Within r2SCAN+U shifted to the HSE06 gap, W2FeLi2O8 (#2) is found to have a refractive index n at 48° from [100] (λ = 589 nm) of 2.21, a 589 nm refractive index for polarization 41° off the c-axis of 2.25 and a 589 nm refractive index along an indicatrix axis inclined at 21° to b of 2.33.